{"formula": "HfAl2SrO6", "sg": "P4/mmm", "xc": "RPBE", "computed minimum direct band gap [eV]": 2.871}
{"formula": "Ti3S4Te2", "sg": "P-3m1", "xc": "r2SCAN", "density of states N(E) averaged over approximately E_F ± 0.2 eV [states/eV per atom]": 0.346}